Calculated properties

With r2SCAN+rVV10, we obtain for RuCaNa₂Cl₈ [P2/m] an electron effective mass me* along the a direction of 4.9 m0. With r²SCAN, we obtain for Ta₂AcRb₃O₈ [P3̄m1] an electron effective mass in the ab plane of 0.46 m0 and an electron effective mass along c of 0.59 m0. Calculations on LiCeI3 [P21/m] with r2SCAN+U yield a me* along b of 1.6 m0, a conduction-band effective mass at 4° from [101] of 7.3 m0 and a conduction-band effective mass at 20° from [101̄] of 11 m0. Calculations on Pb₂NiP₂O₈ [P2₁/c] with r2SCAN+U yield a conduction-band effective mass at 16° from [101] of 4.6 m0, a me* along b of 8.7 m0 and a conduction-band effective mass at 10° from [101̄] of 9.4 m0. With r2SCAN+rVV10, we obtain for Ag2MgBr4 [I-42m] an electron effective mass in the ab plane of 0.31 m0 and an electron effective mass along c of 0.32 m0. Calculations on CuCdAlS3 [Cm] with r²SCAN yield a me* along b of 0.21 m0, an effective mass mn* for electrons 5° away from the a axis of 0.23 m0 and an effective mass of electrons at an angle of 5° to the normal of the ab plane of 0.23 m0. Calculations on ZnY₂BaS₅ [I4/mcm] with r²SCAN yield an electron effective mass in the ab plane of 0.41 m0 and an electron effective mass along c of 1.4 m0. With r2SCAN+rVV10, we obtain for Mg₂TeS [P3m1] an electron effective mass in the ab plane of 0.30 m0 and an electron effective mass along c of 0.24 m0. With r2SCAN+rVV10, we obtain for Cs3AlP2 [P21/c] a me* along b of 0.35 m0, an electron effective mass perpendicular to the ab plane of 0.40 m0 and an electron effective mass me* along the a direction of 0.52 m0. With r2SCAN+rVV10, we obtain for BaAgRbBr₄ [P2₁/m] a me* at 4° from c of 0.37 m0, a me* along b of 0.39 m0 and an effective electron mass at 4° to the a* axis of 0.46 m0. Calculations on Zn2V2O7 [P-1] with r²SCAN yield an effective mass mn* for electrons 29° away from the a axis of 4.1 m0, a me* at 44° from c of 7.0 m0 and an electron effective mass at 20° from the normal to the ac plane of 14 m0. With r2SCAN+U, we obtain for CrMgF₆ [P312] an electron effective mass in the ab plane of 14 m0. Calculations on β-thorium tetrachloride with r2SCAN+rVV10 yield an electron effective mass in the ab plane of 14 m0 and an electron effective mass along c of 30 m0. With r²SCAN, we obtain for La₂CaO₄ [Pnma] an electron effective mass along c of 0.94 m0, an electron effective mass me* along the a direction of 1.3 m0 and a me* along b of 2.2 m0. With r2SCAN+rVV10, we obtain for SnMgAg₂Te₄ [I4̄2m] an electron effective mass in the ab plane of 0.11 m0 and an electron effective mass along c of 0.13 m0. Calculations on MnCoKCl₆ [P1] with r2SCAN+U+rVV10 yield an electron effective mass along [11̄0] of 4.8 m0 and a conduction-band effective mass at 20° from [111] of 28 m0. With r2SCAN+U, we obtain for Mn₃SiO₄F₂ [Pnma] a me* along b of 0.45 m0, an electron effective mass along c of 0.45 m0 and an electron effective mass me* along the a direction of 0.46 m0. Calculations on RbGdSeS [R3m] with r2SCAN+rVV10 yield an electron effective mass in the ab plane of 0.59 m0 and an electron effective mass along c of 0.77 m0. With r2SCAN+rVV10, we obtain for C₆H₄N₂Se [P2₁/c] a me* along b of 1.7 m0, a me* at 3° from c of 5.4 m0 and an effective electron mass at 3° to the a* axis of 19 m0. Calculations on FeSr₂SbO₆ [I4/m] with r2SCAN+U yield an electron effective mass in the ab plane of 1.4 m0 and an electron effective mass along c of 3.8 m0. With r2SCAN+rVV10, we obtain for Tl3ThCl7 [Cm] a me* at 4° from c of 2.7 m0, an effective electron mass at 4° to the a* axis of 7.6 m0 and a me* along b of 7.9 m0. Calculations on MnLi₂P₄O₁₂ [Pnma] with r2SCAN+U yield a me* along b of 0.53 m0, an electron effective mass along c of 0.58 m0 and an electron effective mass me* along the a direction of 0.64 m0. With r²SCAN, we obtain for ScP3O9 [Cc] an electron effective mass along c of 9.8 m0, a me* along b of 25 m0 and an electron effective mass m* parallel to the reciprocal axis a* of 27 m0. Calculations on hexagonal perovskite rubidium nickel chloride with r2SCAN+U yield an electron effective mass in the ab plane of 8.7 m0 and an electron effective mass along c of 31 m0.